Compound	Space group	Case	Method	Remark	Result
Si	-	vacancy–Sn defect pair (V_Si–Sn_Si), total magnetic moment 1 μB for q = -1 and 0 μB for q = -2	DD-r2SCAN	it has rearranged away from the named sites	offset ΔQ of the potential energy curve minima for charge states -1 and -2 0.81 amu^½ Å; largest single-atom relaxation between charge states -1 and -2 0.05 angstrom
InGaZnO4	P2/m, monoclinic	O-site vacancy (V_O), ordered-cation cell, O site, neighbours 3 In + 1 Zn, d_avg = 2.12 Å, M = 1 μB (q = +1), M = 0 μB (q = 0), metastable at q = 0	DD-r2SCAN	one charge is never the lowest (negative U)	offset ΔQ of the potential energy curve minima for charge states +1 and 0 5.92 amu^½ Å; largest single-atom relaxation between charge states +1 and 0 0.61 angstrom
monoclinic ZrO2	P2_1/c, monoclinic	Hg incorporated on the Zr sublattice (Hg_Zr), net spin moment: 0 μB for charge 0, 1 μB for charge -1, metastable defect configuration for charge -1	DD-r2SCAN	one charge is never the lowest (negative U)	offset ΔQ of the potential energy curve minima for charge states 0 and -1 8.44 amu^½ Å; largest single-atom relaxation between charge states 0 and -1 0.75 angstrom
beta-Si3N4	P6_3/m, hexagonal	Ag incorporated on the Si sublattice (Ag_Si), total magnetic moment 1 μB for q = -2 and 0 μB for q = -3	HISS	-	offset ΔQ of the potential energy curve minima for charge states -2 and -3 1.34 amu^½ Å; largest single-atom relaxation between charge states -2 and -3 0.11 angstrom
monoclinic HfO2	P2_1/c, monoclinic	Co incorporated on the Hf sublattice (Co_Hf), total magnetic moment 4 μB for q = -1 and 3 μB for q = -2	DD-r2SCAN	-	offset ΔQ of the potential energy curve minima for charge states -1 and -2 2.00 amu^½ Å; largest single-atom relaxation between charge states -1 and -2 0.16 angstrom
GaN	-	vacancy–Sn defect pair (V_Ga–Sn_Ga), total magnetic moment 3 μB for q = +1 and 2 μB for q = 0	HISS	the spin is unsure	offset ΔQ of the potential energy curve minima for charge states +1 and 0 2.01 amu^½ Å; largest single-atom relaxation between charge states +1 and 0 0.13 angstrom
4H-SiC	P6_3mc, hexagonal	Pt in an interstitial position (Pt_i), total magnetic moment 1 μB for q = +1 and 0 μB for q = 0	DD-r2SCAN	-	offset ΔQ of the potential energy curve minima for charge states +1 and 0 2.08 amu^½ Å; largest single-atom relaxation between charge states +1 and 0 0.17 angstrom
α-quartz SiO2	-	vacancy–B defect pair (V_O–B_Si), total magnetic moment 1 μB for q = 0 and 0 μB for q = -1	HSE06 hybrid DFT	the pair isn't bound at some charges	offset ΔQ of the potential energy curve minima for charge states 0 and -1 7.27 amu^½ Å; largest single-atom relaxation between charge states 0 and -1 0.91 angstrom
diamond-cubic Ge	Fd-3m	Cu on Ge's site, net spin 1 μB at charge 0 and 2 μB at charge -1	HISS	the spin is unsure	offset ΔQ of the potential energy curve minima for charge states 0 and -1 1.74 amu^½ Å; largest single-atom relaxation between charge states 0 and -1 0.06 angstrom